DFT results

Compound & Theory & Remark & Result \\
\hline
SiH$_2$N(CH$_3$)$_2$* → SiHN(CH$_3$)$_2$* + H* on the Si-terminated CoSi$_2$(111) surface & r2SCAN+rVV10//rev-vdW-DF2 & the same calculation in rev-vdW-DF2 missed its lab check & E$_{TS}$ − E$_{IS}$, with the adsorbed reactant as initial state 0.56 eV \\
C–H activation step C5H6(a) → C5H5(a) + H(a) on rhodium (111) & optB88-vdW//rev-vdW-DF2 & the same calculation in rev-vdW-DF2 missed its lab check & E$_{TS}$ − E$_{IS}$, with the adsorbed reactant as initial state 0.38 eV; TS energy vs. gas-phase reactant -1.81 eV \\